Simulation summary

Crystal	Case	Functional	Remark	Infrared intensity (per cell, field normal to the surface) [km/mol]
clean Mo(110)	band of the symmetric C-H stretch of CH2 bonded to C and S (one mode per cell) at the reacting site after the step EtSH → SEt* + H* (EtSH dissociates at a bond to H), cell area 1.1 nm²	rev-vdW-DF2	not checked against measurements; the product may have lower forms	1.3
Ge(100)-(2×1) with coadsorbed OH and H (one pair per dimer, all OH along one edge of the dimer row)	band of the wag of CH2 bonded to C and N (mixed with the umbrella of CH3 bonded to C; 3 modes per cell) at the reacting site after the step O-H* + Hf(NEtMe)4 → O-Hf(NEtMe)3* + HNEtMe, cell area 1.3 nm²	r²SCAN+rVV10	not checked against measurements; this method's intensities are noisy on Si and Ge, and weak ones by twofold or more; the product may have lower forms	4.5